DFT results

Calculations on rhombohedral In7GaSe8 (R3m, no. 160) with rMS-RPBEl yield a calculated E_g (direct) of 0.796 eV. With HSE06@PBE, we obtain for rhombohedral MgZnSSe(11-20) (R3m, no. 160) (4.0 Å thick film) a calculated E_g (direct) of 3.997 eV.